Simulation summary

crystal, functional, remark, ΔE_form (ref. CH₄(g) and H₂(g)) [eV]
CH₃CHCHC adsorbate on Rh(100), r²SCAN+rVV10//rev-vdW-DF2, the same calculation in rev-vdW-DF2 missed its lab check, 2.92